First-principles data

r²SCAN+rVV10 gives beta-thallium indium sulfide an electron effective mass me* at 16° from c of 0.19 m_e, a b-axis electron effective mass of 0.34 m_e and an electron effective mass at 16° from the normal to the bc plane of 0.40 m_e.
r²SCAN gives SrB2C2 (space group I4/mcm, tetragonal) an electron mass m* in the basal (ab) plane of 0.68 m_e and an effective electron mass in the c direction of 1.4 m_e.
r²SCAN+rVV10 gives CdSn2O2BrCl (space group Cm, monoclinic) a me* at 6° from a of 0.36 m_e, a b-axis electron effective mass of 0.47 m_e and a conduction-band effective mass at 6° from the normal to the (001) plane of 1.0 m_e.
r²SCAN gives SrCaCoN2 (space group C2/m) a conduction-band effective mass at 7° from the normal to the (001) plane of 0.73 m_e, a me* at 7° from a of 1.3 m_e and a b-axis electron effective mass of 6.7 m_e.
r²SCAN+rVV10 gives SnNS (space group P21/c, monoclinic) an effective electron mass in the c direction of 0.19 m_e, a b-axis electron effective mass of 0.21 m_e and an electron effective mass perpendicular to the bc plane of 30 m_e.
r²SCAN+U gives Ba4FeTa10O30 (space group Imm2) an effective mass of electrons along the crystallographic a axis of 0.38 m_e and a b-axis electron effective mass of 0.46 m_e.
r²SCAN+rVV10 gives SnSb2Se5 (space group P1, triclinic) a me* at 10° from a of 0.67 m_e, a conduction-band effective mass at 6° from [011] of 0.75 m_e and a conduction-band effective mass at 18° from [01−1] of 1.4 m_e.
r²SCAN+rVV10 gives bismuth zinc titanate (space group Cm, monoclinic) a b-axis electron effective mass of 0.37 m_e, an electron effective mass me* at 19° from c of 0.52 m_e and an electron effective mass at 19° from the normal to the bc plane of 0.71 m_e.
r²SCAN gives SnSiF6 (space group C2/c, monoclinic) an effective mass of electrons along the crystallographic a axis of 0.64 m_e, an out-of-plane (⊥ ab) electron effective mass m* of 1.0 m_e and a b-axis electron effective mass of 1.1 m_e.
r²SCAN+rVV10 predicts that C20H38N2O8 (space group P-1, triclinic) has an electron effective mass at 26° from the normal to the bc plane of 5.7 m_e, a conduction-band effective mass at 11° from [011] of 10 m_e and a conduction-band effective mass at 24° from [110] of 14 m_e.
r²SCAN predicts that SrPdCr2O8 (space group P-3) has an electron mass m* in the basal (ab) plane of 3.3 m_e and an effective electron mass in the c direction of 36 m_e.
r²SCAN gives SrGeV2O8 (space group P-3, trigonal) an electron mass m* in the basal (ab) plane of 3.6 m_e and an effective electron mass in the c direction of 5.3 m_e.
r²SCAN predicts that Na3Cd2RuO6 (space group C2/m) has a b-axis electron effective mass of 1.2 m_e and an effective mass of electrons along the crystallographic a axis of 3.5 m_e.
r²SCAN+rVV10 gives SmErIn2Se4 (space group P2/m) an effective mass of electrons along the crystallographic a axis of 0.37 m_e, a b-axis electron effective mass of 0.67 m_e and an out-of-plane (⊥ ab) electron effective mass m* of 5.7 m_e.
r²SCAN predicts that BiMnIn2S6 (space group P-1, triclinic) has an electron effective mass at 7° from the b axis of 0.66 m_e, a conduction-band effective mass at 12° from [101] of 2.8 m_e and a conduction-band effective mass at 13° from [10−1] of 4.5 m_e.
r²SCAN+rVV10 predicts that NaAgSn2Cl6 (space group R3, rhombohedral) has an electron mass m* in the basal (ab) plane of 1.3 m_e and an effective electron mass in the c direction of 1.4 m_e.
r²SCAN predicts that caesium superoxide (space group C2/m, monoclinic) has an electron effective mass at 3° from the normal to the bc plane of 1.5 m_e, a b-axis electron effective mass of 2.4 m_e and an electron effective mass me* at 3° from c of 3.0 m_e.
r²SCAN gives Ca3Ag2Si4O14 (space group C2/c, monoclinic) an electron effective mass me* at 3° from c of 4.9 m_e and an electron effective mass at 3° from the normal to the bc plane of 24 m_e.
r²SCAN+rVV10 gives SrSiAs2 (space group I-42d, tetragonal) an electron mass m* in the basal (ab) plane of 0.41 m_e and an effective electron mass in the c direction of 0.51 m_e.
r²SCAN predicts that stannic pyrophosphate (space group P-1, triclinic) has a conduction-band effective mass at 18° from [011] of 0.64 m_e, an electron effective mass at 14° from the normal to the bc plane of 0.69 m_e and a conduction-band effective mass at 13° from [01−1] of 0.75 m_e.
r²SCAN+rVV10 gives C9H21CuIN3 (space group P-1, triclinic) a conduction-band effective mass at 14° from [110] of 1.5 m_e, a conduction-band effective mass at 24° from [10−1] of 2.8 m_e and a conduction-band effective mass at 25° from [1−10] of 3.3 m_e.
r²SCAN predicts that lanthanum trifluoride (space group Pmmn, orthorhombic) has an effective mass of electrons along the crystallographic a axis of 4.9 m_e, a b-axis electron effective mass of 7.3 m_e and an effective electron mass in the c direction of 9.9 m_e.
r²SCAN+rVV10 gives Ba2Pb(OH)6 (space group R-3, rhombohedral) an electron mass m* in the basal (ab) plane of 1.7 m_e and an effective electron mass in the c direction of 3.1 m_e.
r²SCAN+rVV10 gives dinitrogen monoxide (space group Pnma, orthorhombic) an effective electron mass in the c direction of 1.4 m_e, a b-axis electron effective mass of 2.0 m_e and an effective mass of electrons along the crystallographic a axis of 4.5 m_e.